Simulation summary

He trapped at a vacancy in Pd [Fm-3m] was studied in DFT (r2SCAN) (remark: not checked against measurements; run without spin, though r2SCAN would give the crystal moments), where its log10 of the vacancies per host atom needed to trap half of the He (100 °C) equals -35.2, its log10 of the vacancies per host atom needed to trap half of the He (400 °C) equals -19.0 and its log10 of the vacancies per host atom needed to trap half of the He (800 °C) equals -11.5.
He trapped at a vacancy of W in WN (tungsten mononitride) [Pm-3m, #221] was studied in RPBE on rescaled r²SCAN geometries (remark: not checked against measurements), where its log10 of the vacancies per host atom needed to trap half of the He (100 °C) equals -5.3, its log10 of the vacancies per host atom needed to trap half of the He (400 °C) equals -3.4 and its log10 of the vacancies per host atom needed to trap half of the He (800 °C) equals -2.5.